DFT results

1. MgCd<sub>2</sub>BeSe<sub>4</sub> (space group Pm), cell parameters taken from MgCd<sub>2</sub>BeS<sub>4</sub>: DD-RSH-CAM computed smallest direct gap 3.182 eV
2. skutterudite IrSb<sub>3</sub>, -2.4% biaxial strain in (111), no Poisson relaxation: sX-LDA computed band gap 0.2 eV
3. NbRhCo<sub>2</sub> (space group P4/mmm): DFT (LDA) elastic constant C13 203.2 GPa, elastic constant C33 430.6 GPa, elastic constant C44 197.0 GPa, Poisson's ratio (Hill average) 0.269, longitudinal speed of sound in a polycrystal 6.800 km/s, transverse speed of sound in a polycrystal 3.822 km/s
4. Mg<sub>2</sub>HgZnS<sub>4</sub> (space group P3m1), at 4 GPa: DFT (PBEsol) (remark: without LO-TO splitting) highest zone-center phonon frequency 407 cm-1
5. Y<sub>4</sub>Pd<sub>3</sub>PtBi<sub>4</sub> (space group P-43m): PET-OMat-S (machine-learned potential) formation energy -0.9 eV/atom
6. LaNi<sub>2</sub>Sn (space group R-3m): HSE12s+SOC computed band gap 0.0 eV
7. Y<sub>3</sub>Zn<sub>2</sub>Si (space group P4/mmm): SevenNet-0 (machine-learned potential) lowest optical phonon at the zone centre (negative if imaginary) 62.53 cm⁻¹
8. InAl<sub>3</sub>Te<sub>4</sub> (space group P6<sub>3</sub>mc): r2SCAN+D3(BJ) lattice constant a 4.131 Å, lattice constant c 35.02 Å, density 4.532 g/cm³, mean distance to the nearest neighbour 2.659 Å
9. V<sub>3</sub>Re (space group Fm-3m): DFT (r2SCAN) electron-phonon coupling constant λ 0.494, electrons' mean free path at 300 K 6.744 nm
10. CdSe (space group R3m), [1-100] axis strained by -3%, remaining dimensions unchanged: hybrid DFT (HSE06) computed band gap 1.5 eV; vs experiment: CdSe (phase not stated): band gap 1.7 eV (n-type electrode)
11. InGaAlN3 (space group P3m1), at 10 GPa: DFT (r2SCAN) (remark: without LO-TO splitting) highest zone-center phonon frequency 813 cm-1
12. LaYMo<sub>2</sub>N<sub>6</sub> (space group Amm2), (010)-plane biaxial strain: -2.25%: DFT (r2SCAN) lattice constant a 6.023 Å, lattice constant b 3.550 Å, lattice constant c 13.10 Å, density 5.973 g/cm³, mean distance to the nearest neighbour 1.955 Å, shortest distance from Y to its first shell of neighbours 2.408 Å
13. SiTe2 (space group I-42d), +0.8% uniaxial strain along [001]: DFT (PBEsol) (remark: without LO-TO splitting) highest zone-center phonon frequency 374 cm-1
14. MgHgTe<sub>2</sub> (space group P3m1), cell parameters taken from CdHgTe<sub>2</sub>: B1WC computed band gap 1.1 eV
15. Hg<sub>2</sub>Br<sub>3</sub>I (space group Cm), at 2 GPa: SevenNet-l3i5+D3(BJ) (machine-learned potential) (remark: without LO-TO splitting) highest zone-center phonon frequency 187 cm-1
16. Ge3S2Se (space group Immm): rSCAN volume 20 Å³/atom